DFT results

iodine loss from adsorbed SiH2I2 (SiH2I2* → SiH2I* + I*) on the Mo/Si-terminated (110) slab of tetragonal MoSi2 by rev-vdW-DF2 (remark: it probably has a faster way to split; further bonds break past the saddle) -> Si-I distance in the transition state (breaking bond) 2.96 Å, magnitude of the transition state's imaginary frequency (rigid slab) 28 cm-1, net Bader charge on the adsorbate in the transition state -0.70 e, zero-point correction to the forward barrier 0.00 eV